With r²SCAN, we obtain for tetragonal CoNiZnAl (P4mm) a magnetic moment per atom of 0.0 μB per atom.
Calculations on tetragonal LaSc2Al (P4/mmm) with r²SCAN yield an E_f of -0.2 eV per atom.
Calculations on hexagonal Rb6MnS4 (P63mc) with r2SCAN+rVV10 yield a Mn–S nearest-neighbor distance of 2.46 Å and a Rb–S nearest-neighbor distance of 3.25 Å.
With r2SCAN+rVV10, we obtain for monoclinic Rb2ThPuSe4 (P2/m) an average volume per atom of 32 Å3/atom.
With r²SCAN, we obtain for Y3Mg3AuZn2 (P-62m) an average QTAIM atomic volume of Y of 18.6 Å^3, an average QTAIM atomic volume of Mg of 8.7 Å^3, an average QTAIM atomic volume of Au of 46.0 Å^3 and an average QTAIM atomic volume of Zn of 38.2 Å^3.
With r²SCAN, we obtain for monoclinic Tl2NiNp3O12 (C2/m) a μ_0M_s of 0.11 T.
Calculations on tetragonal Y2MgAl2 (P4/mbm) with r²SCAN yield an elastic modulus c11 of 99.7 GPa, an elastic modulus c12 of 25.5 GPa, an elastic modulus c13 of 54.1 GPa, an elastic modulus c33 of 84.3 GPa, an elastic modulus c44 of 64.0 GPa and an elastic modulus c66 of 38.0 GPa.
Calculations on orthorhombic CsSnPS4 (Pnma) with r2SCAN+rVV10 yield a density-of-states mass of conduction electrons of 2.3 mₑ, a 300 K effective density of conduction-band states NC of 8.9e+19 cm⁻³, an energy of the next conduction band above the lowest one of 0.00 eV, a mh* of 1.2 mₑ, a density of states effective mass of holes of 3.9 mₑ and a Nv at room temperature of 2e+20 cm⁻³.